r2SCAN gives an H atom (neighbours Ga at 1.52 Å (which has 4 O); nearest O at 2.39 and 2.53 Å) at an O vacancy holding one H (charge -1; as H on metal; the missing O was bonded to 3 Ga; nearest metals Ga at 1.1 Å, Ga at 1.6 Å, Ga at 2.5 Å, Ga at 3.1 Å and Ga at 3.4 Å) in amorphous form of Ga2O3 (remark: such values missed their lab check, which had only other elements; a learned potential made the glass; metals trap two of the electrons, and in HSE06 such forms are almost never as stable as charge +1) a quadrupole coupling C_Q of ²H of 0.083 MHz and a field-gradient asymmetry η of 0.04. r2SCAN gives an H atom (of a hydroxyl; nearest O at 0.974 and 1.97 Å; its O has Zn at 1.92 Å (which has 5 O), In at 2.26 Å (5 O)) at interstitial H (charge -1; as a hydroxyl; nearest metals Zn at 2.5 Å, In at 2.8 Å, In at 2.8 Å, Ga at 3.0 Å and Ga at 3.1 Å) in amorphous In-Ga-Zn oxide (In:Ga:Zn = 4:1:1) (remark: such values missed their lab check, which had only other elements; a learned potential made the glass; it may ionize in a larger cell; metals trap two of the electrons, and in HSE06 such forms are almost never as stable as charge +1) a quadrupole coupling C_Q of ²H of 0.269 MHz and a field-gradient asymmetry η of 0.04. HSE06 on r²SCAN geometries gives an H atom (of a hydroxyl; nearest O at 0.980 and 1.93 Å; its O has Ga at 1.87 Å (which has 4 O), In at 2.22 Å (6 O)) at interstitial H (charge +1; as a hydroxyl; nearest metals Ga at 2.4 Å, In at 2.7 Å, Ga at 2.8 Å, Zn at 2.9 Å and Ga at 2.9 Å) in reduced-density amorphous InGaZnO4 (ρ = 5.53 g cm⁻³) (remark: such values missed their lab check, which had only other elements; a learned potential made the glass) a quadrupole coupling C_Q of ²H of 0.248 MHz and a field-gradient asymmetry η of 0.06. r2SCAN gives an H atom (neighbours In at 1.80 Å (which has 4 O), In at 1.82 Å (5 O); nearest O at 2.53 and 2.58 Å; H at 2.25 Å) at an O vacancy holding two H (charge 0; as two H on metals; the missing O was bonded to 4 In; nearest metals In at 2.1 Å, In at 2.2 Å, In at 2.2 Å, In at 2.3 Å and Zn at 3.5 Å) in indium zinc oxide (amorphous, 1 In per 1 Zn) (remark: such values missed their lab check, which had only other elements; a learned potential made the glass) a quadrupole coupling C_Q of ²H of 0.091 MHz and a field-gradient asymmetry η of 0.01.